When C_i near the SiO2/4H-SiC(11-20) interface (in amorphous SiO2, 0.9 Å from interface 1, coordinated by 1 C and 2 Si in charge state +2 and by 1 C and 2 Si in charge state -2) is calculated with HISS (remark: one site in one model; includes a wider rearrangement of the stack; its depth differs with its charge; the same calculation in HSE06 missed its lab check), the effective correlation energy U for defect charge q = +1 is 1.11 eV.
We ran DFT (r2SCAN) on V_N near the a-Al2O3/a-Si3N4 interface (layer: amorphous Si3N4, distance from interface 2: 0.2 Å, bonded atoms: 2 Al + 2 Si) (remark: one site in one model; the defect moves or rebonds away from this site; includes a wider rearrangement of the stack; the same calculation in HSE06 missed its lab check) and found that its effective correlation energy U for defect charge q = +1 is 0.75 eV.
When an interstitial O2 molecule in amorphous InGaZnO4 (cooled at 3 K/ps) (at a site beside a void where it rests at charge 0 as a triplet O2 molecule, with O bonded to no metal, and O bonded to no metal) is calculated with HISS (remark: a learned potential made the glass; not checked against measurements, and a related check on crystals missed; one site in one model), the effective correlation energy U is 0.42 eV.
When interstitial O in amorphous In-Ga-Zn-O with an In:Ga:Zn atomic ratio of 1:3:6 (at a site where it rests at charge 0 as a peroxide ion, with O bonded to Zn at 1.97 Å, In at 2.19 Å, and O bonded to Ga at 1.86 Å, Zn at 2.13 Å, Zn at 2.23 Å) is calculated with hybrid DFT (HSE06) (remark: a learned potential made the glass; not checked against measurements, and a related check on crystals missed; a single hole may be bound too weakly; one site in one model; a lower form of another sort isn't counted), the effective correlation energy U is -1.01 eV.
When an O vacancy near the SiO2/strained-Si0.5Ge0.5(001) interface, strain set by Si (2.7 Å deep in the a-SiO2 layer measured from interface 1, bonded to 2 Si) is calculated with hybrid DFT (HSE06) (remark: one site in one model; not converged with the cell's size; this method missed its lab check), the effective correlation energy U for defect charge q = +1 is -2.31 eV.
We ran HISS on V_O near the SiO2/Si3N4 interface (0.2 Å deep in the a-Si3N4 layer measured from interface 1, bonded to 2 Si) (remark: one site in one model; the defect moves or rebonds away from this site; not converged with the cell's size; the same calculation in HSE06 missed its lab check) and found that its effective correlation energy U for defect charge q = +1 is -1.31 eV.
When nitrogen incorporated in place of oxygen in an amorphous Ga-Zn-O network (Ga-to-Zn ratio of 2 to 1) (at an O site with original Ga–O bond lengths of 1.89, 1.93 and 1.96 Å) is calculated with DD-PBE0 (remark: a learned potential made the glass; not checked against measurements, and a related check on crystals missed; a single hole may be bound too weakly; one site in one model; includes a lasting rearrangement of the glass), the effective correlation energy U is -0.32 eV.
When an interstitial O2 molecule in amorphous In-Ga-Zn oxide (In:Ga:Zn = 2:1:1) (at a site beside a void where it rests at charge 0 as a triplet O2 molecule, with O bonded to In at 2.43 Å, and O bonded to no metal) is calculated with HSE06 (relaxed in HSE06) (remark: a learned potential made the glass; not checked against measurements, and a related check on crystals missed; one site in one model), the effective correlation energy U is 0.55 eV.
When the self-trapped-hole peroxide state (q = +2) in a-In-Ga-Zn-O with In:Ga:Zn = 3:1:2 (on atoms within a few Å of an O site at the top of the valence band, originally bonded to Zn at 1.95 Å, Zn at 2.00 Å, In at 2.08 Å, Zn at 2.39 Å) is calculated with hybrid DFT (HSE06) (remark: a learned potential made the glass; not checked against measurements, and a related check on crystals missed; a single hole may be bound too weakly; one site in one model), the effective correlation energy U is -1.54 eV.
When an O vacancy near the interface of m-HfO2(001) on a-SiO2 (6.2 Å deep in the a-SiO2 layer measured from interface 1, bonded to 2 Si) is calculated with DFT (r2SCAN) (remark: one site in one model; includes a wider rearrangement of the stack; not converged with the cell's size; the same calculation in HSE06 missed its lab check), the effective correlation energy U for defect charge q = +1 is -1.88 eV.
We ran TASK on an O vacancy near the interface of amorphous Al2O3 on amorphous InGa3Zn2O8 (2.8 Å into the amorphous InGa3Zn2O8 from interface 2, at a site bonded to 3 Ga + 1 Zn) (remark: one site in one model; a lower structure may be missing; the same calculation in HSE06 missed its lab check) and found that its effective correlation energy U for defect charge q = +1 is -1.11 eV.
We ran hybrid DFT (HSE06) on O_i in a-In-Ga-O (In:Ga = 1:1) (peroxide site, bond lengths at q = 0: O(1)–Ga 1.91 Å, O(1)–In 2.34 Å, O(2)–In 2.13 and 2.28 Å) (remark: a learned potential made the glass; not checked against measurements, and a related check on crystals missed; a single hole may be bound too weakly; one site in one model; includes a lasting rearrangement of the glass) and found that its effective correlation energy U is -0.49 eV.
We ran HISS on V_O near the a-Al2O3/a-SiO2 interface (4.7 Å deep in the a-SiO2 layer measured from interface 1, bonded to 2 Si) (remark: one site in one model; a lower state of another sort isn't counted; the same calculation in HSE06 missed its lab check) and found that its effective correlation energy U for defect charge q = +1 is -2.89 eV.
When an interstitial O2 in amorphous InGaZnO_x (In:Ga:Zn = 1:1:2) (site by a void, relaxed structure for q = 0: triplet O2, zero metal coordination on each O) is calculated with HISS (remark: a learned potential made the glass; not checked against measurements, and a related check on crystals missed; one site in one model), the effective correlation energy U is 0.95 eV.
We ran hybrid DFT (HSE06) on nitrogen incorporated in place of oxygen in an amorphous Ga-Zn-O network (Ga-to-Zn ratio of 1 to 1) (at an O site with original bond lengths of 1.84 and 1.86 Å (Ga–O) and 1.94 Å (Zn–O)) (remark: a learned potential made the glass; not checked against measurements, and a related check on crystals missed; a single hole may be bound too weakly; one site in one model) and found that its effective correlation energy U is 0.63 eV.
When a self-trapped-hole peroxide center with net charge +2 in amorphous In-Ga mixed oxide ([In]:[Ga] = 1:5) (on atoms within a few Å of an O site at the top of the valence band, originally bonded to Ga at 1.77 Å, Ga at 1.79 Å) is calculated with DFT (r2SCAN) (remark: a learned potential made the glass; not checked against measurements, and a related check on crystals missed; a single hole may be bound too weakly; one site in one model; the holes would rather be in the valence band), the effective correlation energy U is 0.30 eV.